{"compound": "SnMg2GeO6", "space_group": "C2/m", "system": "1 + 1 superlattice", "method": "DFT (r2SCAN)", "volume [Å³ per atom]": 10.0}
{"compound": "Al2AuAgS4", "space_group": "P3m1", "system": "2 + 2 superlattice", "method": "DFT (r2SCAN)", "volume [Å³ per atom]": 18.3}
{"compound": "MoTiSe2Te2", "space_group": "P3m1", "method": "rev-vdW-DF2", "volume [Å³ per atom]": 23.6}
{"compound": "V2TaZrGeSi", "space_group": "Pm", "system": "2 + 2 superlattice", "method": "DFT (PBEsol)", "volume [Å³ per atom]": 15.3}